Calculated properties

Within r2SCAN meta-GGA, P on Si's site with added H near the interface of SiO2 on Si0.75Ge0.25(001) strained to Si (3.5 Å into the Si0.75Ge0.25 from interface 1) (remark: one site in one model; shallow levels aren't counted; the passivant doesn't stay bonded at the defect) is found to have a stable charge state across the Si0.75Ge0.25 band gap of 0.00 e.